Calculated properties

formula, symmetry, case, method, result, experiment
HfVI6, C2/m, +1.5% biaxial strain in the (0001) plane, r2SCAN+D3(BJ)-ATM, highest spin magnetic moment among all atomic sites 2.637 μB, -
spinel nickel germanate, -, "+2% biaxial strain in (001), no Poisson relaxation", HSE06, highest spin magnetic moment among all atomic sites 1.748 μB; strain energy per atom 11.00 meV per atom; average in-plane stress (σxx + σyy)/2 (tensile > 0) 8.428 GPa, "unstrained Ni2GeO4 (cubic, Fd-3m): ordered moment = 2.2 μB (for Ni, 4.2 K)"
MnScCsCl₆, No. 149, -, revPBE0, highest spin magnetic moment among all atomic sites 4.660 μB, -
CuGd₃O₆, No. 2, -, M06-2X, highest spin magnetic moment among all atomic sites 6.858 μB, -
Sn₂GaFe₃, No. 191, -, LAK, highest spin magnetic moment among all atomic sites 2.616 μB, -
CrCoCu₂O₄, No. 12, -, PBEsol+SOC, highest spin magnetic moment among all atomic sites 2.611 μB; highest atom-resolved orbital moment mL in absolute value 0.027 μB, -
Na2AuCoO4, Cm, "+1.5% biaxial strain in the (100) plane, other dimensions held", OFR2, highest spin magnetic moment among all atomic sites 1.565 μB, -
InNi₂Pt₃, No. 123, -, LDA, highest spin magnetic moment among all atomic sites 0.000 μB; near-EF spin polarization -25.13 %, -